Q: What does DFT-PBEsol give for C1 Mg1 Sc3 (No. 221)?
A: The compression modulus is 89 GPa.

Task: estimate the DFT (r2SCAN) result for CdHg2Te3 (Cmc21).
Answer: lowest optical phonon frequency at Γ (imaginary shown as negative) 18.11 cm⁻¹